Calculated properties

When wurtzite Al0.67Sc0.33N with Mg on 12.5% of the cation sites and compensating vacancies on 4.17% of the N sites (stress-free, one quasi-random Al26Sc16Mg6N46 cell, uniform polarization reversal through the layered hexagonal structure) is calculated with r2SCAN, the P_sp (half the switching charge along c) is 83.6 μC cm⁻².

When Sc-substituted wurtzite GaN (50% cation-site substitution) (biaxially strained (+3%) (0001) film, single Ga24Sc24N48 SQS, coherent polarization reversal through the layered hexagonal phase) is calculated with PBEsol, the P_sp (half the switching charge along c) is 70.2 μC cm⁻².

We ran PBEsol on wurtzite GaN with 16.7% Sc on the cation sublattice, the Sc atoms filling neighboring basal planes in turn (homogeneous ferroelectric switching via the layered hexagonal (h-BN-like) state, Ga40Sc8N48 supercell, zero external stress) and found that its P_sp (half the switching charge along c) is 127.4 μC cm⁻².

We ran r2SCAN+rVV10 on B-substituted wurtzite Al0.75Sc0.25N (12.5% cation-site substitution) (unstressed, one Al30Sc12B6N48 SQS, uniform polarity inversion across the flat-layer hexagonal state) and found that its P_sp (half the switching charge along c) is 114.6 μC cm⁻², its average anion displacement during polarization switching, measured against the cations is 1.016 Å and its effective charge of an anion over its travel is -3.03 e.

We ran LDA on hexagonal wurtzite AlN (biaxially strained (+3%) (0001) film, coherent polarization reversal through the layered hexagonal phase) and found that its P_sp (half the switching charge along c) is 120.9 μC cm⁻².

When Gd-substituted wurtzite AlN (16.7% cation-site substitution) (biaxially strained (-2%) (0001) film, single Al40Gd8N48 SQS, coherent polarization reversal through the layered hexagonal phase) is calculated with r2SCAN+rVV10, the P_sp (half the switching charge along c) is 131.5 μC cm⁻², the average anion displacement during polarization switching, measured against the cations is 1.261 Å and the effective charge of an anion over its travel is -2.92 e.

When Sc-substituted wurtzite AlN (8.33% cation-site substitution) (biaxially strained (0%) (0001) film, single Al44Sc4N48 SQS, coherent polarization reversal through the layered hexagonal phase) is calculated with PBEsol, the P_sp (half the switching charge along c) is 128.2 μC cm⁻².

When Sc-substituted wurtzite GaN (58.3% cation-site substitution) (unstressed, one Sc28Ga20N48 SQS, uniform polarity inversion across the flat-layer hexagonal state) is calculated with r2SCAN+rVV10, the P_sp (half the switching charge along c) is 74.6 μC cm⁻², the average anion displacement during polarization switching, measured against the cations is 0.725 Å and the effective charge of an anion over its travel is -3.26 e.